In3GaN4 in P-4m2; rev-vdW-DF2 (remark: doubtful: it includes the strain energy of another functional's geometry); ΔH_f: -0.12 eV atom⁻¹
Ga5 In2 Sb7 in R3m, No. 160; hybrid DFT (HSE06); ΔH_f: -0.23 eV atom⁻¹
As2 Ge3 P3 Sb1 Zn3 in Cm, No. 8; hybrid DFT (HSE06); ΔH_f: -0.19 eV atom⁻¹
Lu3ScC2Cl4 in Pm; LAK (remark: doubtful: it includes the strain energy of another functional's geometry); ΔH_f: -1.82 eV atom⁻¹
Au2In2B in Immm; rVV10 (remark: doubtful: it includes the strain energy of another functional's geometry); ΔH_f: 0.35 eV atom⁻¹
CdSnN2 (cadmium tin nitride) in I-42d, No. 122; PET-MAD-S 1.6 (machine-learned potential); ΔH_f: 0.09 eV atom⁻¹
ZrTiCu in P4/mmm; DFT (PBEsol); ΔH_f: -0.11 eV atom⁻¹
Au1 Ga1 Ti1 Zn1 in Pmmm, No. 47; r2SCAN+SOC; ΔH_f: -0.39 eV atom⁻¹
Ta1 Zn3 Zr4 in P4/mmm, No. 123; PET-OMat-S (machine-learned potential); ΔH_f: -0.18 eV atom⁻¹
C1 N2 Re9 in P-62m, No. 189; r2SCAN+rVV10 (remark: doubtful: it includes the strain energy of another functional's geometry); ΔH_f: -0.12 eV atom⁻¹
Ga2O3 (gallium sesquioxide) in R3m, No. 160; DFT-LDA (remark: doubtful: it includes the strain energy of another functional's geometry); ΔH_f: -2.08 eV atom⁻¹; vs observed: Ga2O3 (C2/m): formation enthalpy = -1083.5 kJ/mol (298 K)
Al2 Ga1 N1 P2 in P3m1, No. 156; DFT (PBEsol); ΔH_f: -0.47 eV atom⁻¹